Simulation summary

Compound; Symmetry; System; Theory; Result
CsAgPt₃Se₄ (cesium silver platinum selenide); P6/mmm; -; HSE06; theoretical band gap 1.39 eV
Cu₂Sc₂O₅ (copper scandium oxide); Pna2₁; (1 1 0)-oriented surface; r²SCAN; surface energy 1.17 J/m2
CuBe₄CoO₆ (copper beryllium cobalt oxide); P6₃/mmc; -; r2SCAN+U; "shear modulus 119 GPa; Young's modulus 302 GPa"
ScNb₄Ge₃ (scandium niobium germanide); I4/mcm; -; r²SCAN; volume 16.9 Å³/atom
Zn₂Al intermetallic; P3̄m1; (011̄2)-oriented surface; r²SCAN; surface energy 0.80 J/m2
kurnakovite (MgB₃O₃(OH)₅·5H₂O); -; -; HSE06; theoretical band gap 7.10 eV
SrZr₄N₆ (strontium zirconium nitride); Cmcm; (1 3 0)-oriented surface; r²SCAN; surface energy 1.28 J/m2
PrFeGe2; P-1; -; r²SCAN; bulk modulus 86 GPa